DFT results

cubic indium(III) oxide, point defect Os_{In}, charge +3, spin 1, on the In site with 6 O at a mean 2.19 Å, about C2 symmetry, nucleus: In with 6 O at 2.10 to 2.34 Å, 3.41 Å from the atom with the most spin, mean of 2 alike
functional: r2SCAN on HSE06 geometries
quadrupole coupling eQVzz/h of ¹¹⁵In: 178 MHz
net spin on the atom (in its Voronoi cell): 0.010 electrons